Simulation summary

cubic niobium metal (Nb) [No. 229], Si in solid solution; RPBE on r²SCAN geometries (remark: the same calculation in r2SCAN missed its lab check on differences between solutes); equilibrium activation energy for diffusion by the vacancy mechanism, relative to its most stable site: 3.00 eV
hexagonal titanium (Ti) [No. 194], Co in solid solution; PBEsol on r²SCAN geometries (remark: the same calculation in r2SCAN missed its lab check on differences between solutes; this route is in doubt); equilibrium activation energy for diffusion by the vacancy mechanism, relative to its most stable site: 2.83 eV
Mo [Im-3m], dissolved W; r2SCAN (remark: this method missed its lab check on differences between solutes); equilibrium activation energy for diffusion by the vacancy mechanism, relative to its most stable site: 4.75 eV
cubic copper (Cu) [No. 225], Na in solid solution; optB86b-vdW on r²SCAN geometries (remark: the same calculation in r2SCAN missed its lab check on differences between solutes); equilibrium activation energy for diffusion by the vacancy mechanism, relative to its most stable site: 1.55 eV